HISS gives Ba2 Ge1 Pb1 Zn2 in Amm2, No. 38 a density of states within about 0.4 eV of the Fermi level of 0.228 states/eV per atom.